VTaO4 in R-3m; PBEsol+U; total magnetic moment per atom 0.33 μB per atom